Computed values

## FeCoZn in I4mm
HISS results
remark: doubtful: the cells may be in different spin or electronic states, so their differences needn't come from the stated change
net magnetization: 1.60 μB per atom

## tetragonal Al₃MnRh₂ in P4/mmm
HSE06 results
net magnetization: 0.48 μB per atom

## Ni4ZnO5, (001) film, about 7 Å thick ({110} on the underlying cubic axes), with Fe for the outermost Ni
PBEsol+U results
net magnetization: 1.20 μB per atom

## γ-MnO₂ in C2/m, (001) facet, 10.5 Å slab
PBEsol results
remark: not the ground state
net magnetization: 1.00 μB per atom

## orthorhombic GeMnZr in Pnma
vdW-DF-C09 results
net magnetization: 0.57 μB per atom

## Mn2Rh3Ge, (010) film, about 13 Å thick (on the ordered crystal's own axes), with Cr for the outermost Mn
PBEsol results
net magnetization: 1.32 μB per atom

## tetragonal CrN₅Nb₄ in I4/m, (001) facet, 6.5 Å slab
r²SCAN results
net magnetization: 0.35 μB per atom

## CaV3O8 in C2/m
HSE06 results
net magnetization: 0.08 μB per atom